We ran optB88-vdW on a tin atom occupying an indium lattice site in trigonal GaIn2Te3 in P-3m1, No. 164 (Sn doping level: 12.5%) and found that its electronic density of states near the Fermi level (within about 0.4 eV) is 0.452 states/eV per atom.